crystal & space group & theory & result & expt. \\
\hline
La$_2$CI$_2$ & R-3m & r2SCAN+D4 & calculated band gap 0.56 eV & - \\
Li$_4$CuCl$_5$ & R3m & r2SCAN+rVV10 & magnetic moment 0.00 μB per atom & - \\
NaCl-type CuCl & - & r2SCAN+rVV10, averaged at 300 K & mean hole mass 1.05 mₑ & CuCl (F-43m): hole mass 1.8 m_e (single crystal) \\
MgHfZr & Cmcm & DFT (r2SCAN) & formation energy 0.10 eV per atom & - \\